{"compound": "ordered TlGaSe0.5Te0.25S1.25", "space_group": "Pm", "method": "HSE06", "remark": "doubtful: it includes the strain energy of another functional's geometry", "formation energy referenced to the Pma2 phases of Tl2Ga2SeTe3 and Tl2Ga2SeS3 [meV atom⁻¹]": 7.323}